{"compound": "shorted capacitor of wurtzite Al0.67Sc0.33N (0001) between a molybdenum (110) bottom electrode and a tungsten (110) top electrode", "system": "8 cation planes thick, ordered alloy with zigzag chains of the rarer cation, bcc Mo and bcc W strained to fit the film, abrupt single-domain model, polarized toward the top interface, at the interface that the polarization points toward", "method": "r2SCAN+rVV10", "remark": "not checked against measurements", "areal number density of film Al to electrode W contacts [per nm²]": 19.3, "shortest Al(film)–W(electrode) distance [Å]": 2.77, "average Al(film)–W(electrode) bond length [Å]": 3.03, "areal number density of film Sc to electrode W contacts [per nm²]": 18.1, "shortest Sc(film)–W(electrode) distance [Å]": 2.78, "average Sc(film)–W(electrode) bond length [Å]": 3.53}